Task: estimate the AM05 result for Ru2Al9 [P21/c] (remark: doubtful: it includes the strain energy of another functional's geometry).
Answer: E_f -0.33 eV atom⁻¹

Q: What does DFT (PBEsol) give for WSnO5 [Amm2]?
A: The E_f is -1.83 eV atom⁻¹.